DFT results

LiGaSeS (Cm) was studied in PBE, where its energy of mixing from LiGaS2 and LiGaSe2 in the R3m structure equals 5.093 meV/atom.